{"formula": "MoO(C2H5)F3···Al(C2H5)2F product complex formed by gas-phase ligand exchange between MoOF4 and Al(C2H5)3", "case": "singlet spin state", "xc": "ωB97X-D3(BJ)", "length of the Mo–F bond that is cleaved in the reaction [Å]": 2.21, "Mayer bond index of the Mo-F bond that the reaction cleaves": 0.32, "length of the Al–C bond that is cleaved in the reaction [Å]": 3.39, "Mayer bond index of the Al-C bond that the reaction cleaves": 0.00, "d(Mo–C) for the bond formed by the reaction [Å]": 2.10, "bond order (Mayer) of the Mo–C bond formed on going from reactants to products": 1.14}
{"formula": "the gas-phase protolysis MoO2F2 + (CH3)2NNH2 → MoO2(CH3N(CH3)NH)F + HF", "xc": "ωB97X-D3(BJ)", "internuclear separation of the reacting Mo–F bond in the first reactant [Å]": 1.84, "Mo-F Mayer BO (reacting bond, reactant 1)": 0.82, "q(Mo) (Hirshfeld, reactant 1) [e]": 1.10, "length of the hydrogen–nitrogen bond that reacts in the second reactant [Å]": 1.01, "Mayer bond order of the second reactant's reacting hydrogen–nitrogen bond": 0.99}
{"formula": "gas-phase ligand-exchange reaction MoF6 + GeH4 → MoHF5 + GeH3F", "xc": "ωB97X-D3(BJ)", "internuclear separation of the reacting Mo–F bond in the first reactant [Å]": 1.82, "Mo-F Mayer BO (reacting bond, reactant 1)": 0.97, "q(Mo) (Hirshfeld, reactant 1) [e]": 1.15, "length of the germanium–hydrogen bond that reacts in the second reactant [Å]": 1.53, "Mayer bond order of the second reactant's reacting germanium–hydrogen bond": 0.96, "Hirshfeld charge on Ge in the second reactant [e]": 0.24}